Formula & Symmetry & System & Method & Electron affinity [eV] \\
\hline
Ca2MgO3 & Immm & (001) surface, 4.9 Å film & HSEsol & 1.26 \\
Ge2SeTe & Pmc21 & 2D slab, 1 layer thick & DFT-LDA & 3.69 \\
Fr2SnI4 & - & (100)-oriented film, approximately 12 Å thick, indexed in the unit cell of the ordered structure & DFT (PBEsol) & 3.33 \\
Lu2S2Te (010) surface & Immm & film thickness 5.2 Å & r2SCAN+D3(BJ)-ATM+SOC & 3.07 \\